{"formula": "Mo", "sg": "Im-3m", "case": "pair of substitutional chlorine (replacing molybdenum) and interstitial oxygen atoms, 108-site supercell, pair distance 2.71 Å, no shared host neighbors, O coordinated to 5 Mo", "xc": "r2SCAN", "remark": "not checked against measurements; the interaction reaches far, so further shells and periodic images may matter", "binding energy Eb (positive values indicate an attractive interaction) [eV]": 1.435}
{"formula": "Cu", "sg": "Fm-3m", "case": "pair of substitutional Co and F atoms on the Cu sublattice, separated by 2.12 Å, their lattice sites by 2.53 Å, 2 host atoms adjacent to both, 108-site supercell", "xc": "PBEsol on rescaled r2SCAN geometries", "remark": "the same calculation in r2SCAN missed its lab check on indium's pairs in Cu and Ag", "binding energy Eb (positive values indicate an attractive interaction) [eV]": -0.066}
{"formula": "NiSi", "sg": "Pnma", "case": "pair of off-center substitutional N atoms on Ni sites, MnP-type structure, 96-site supercell, pair separation 3.08 Å, lattice-site separation 3.34 Å, 1 common host neighbor, each N coordinated to 3 Si and 1 Ni", "xc": "r2SCAN", "remark": "not checked against measurements; may include binding to the vacancy beside N; the interaction reaches far, so further shells and periodic images may matter", "binding energy Eb (positive values indicate an attractive interaction) [eV]": -0.372}
{"formula": "single Ga atom on freestanding monolayer 1H-TaS2 with an O_S substitutional defect in the upper face", "xc": "r2SCAN+rVV10 on rev-vdW-DF2 geometries", "remark": "this method missed its lab check; noisy, as this method makes the sheet falsely magnetic", "binding energy at the most stable site, relative to the free atom (positive = bound) [eV]": 3.28, "energy at the penetration transition state, referenced to the free atom [eV]": 1.18, "energy of the lowest-energy site referenced to the adatom on the pristine sheet [eV]": -0.22, "energy change from an adatom on the pristine sheet to the transition state for crossing the sheet [eV]": 4.24}